Calculated properties

r2SCAN+U run on LaFe4Si3O12 in R-3 finished: formation energy = -2.4 eV/atom
DFT-HSE06 run on Pb2MgF6 in Aea2 finished: formation energy = -2.8 eV/atom
r2SCANh run on Ag3CuS2 in C2/m finished: formation energy = -0.2 eV/atom
DFT-HSE06 run on Sr3Br2F4 in I4/mmm finished: formation energy = -3.5 eV/atom
DFT-r2SCAN run on W2Re3Be in P63/mmc finished: formation energy = 0.1 eV/atom
DFT-PBE run on BaGdCuSe3 in Cmcm finished: formation energy = -1.6 eV/atom
DFT-PBE run on HfNF in P4/nmm finished: formation energy = -2.5 eV/atom
DFT-r2SCAN run on Sc2Fe2SiP in Pmc21 finished: formation energy = -0.8 eV/atom
DFT-PBE run on Ca2Mn2NiSb4 in P4mm finished: formation energy = -0.4 eV/atom
r2SCAN+U run on NaMo2F6 in Cmme finished: formation energy = -2.5 eV/atom
r2SCAN+rVV10 run on TcCl4 in P2/c finished: formation energy = -1.0 eV/atom
DFT-r2SCAN run on CrMoO4 in Pnc2 finished: formation energy = -2.2 eV/atom